First-principles data

When In3Cu2Ti3 [No. 189] is calculated with SevenNet-0 (machine-learned potential) (remark: without LO-TO splitting), the top zone-centre optical mode is 181 1/cm.
We ran MS1 on AlZnY2 [No. 123] and found that its formation energy from the elements is -0.43 eV/atom.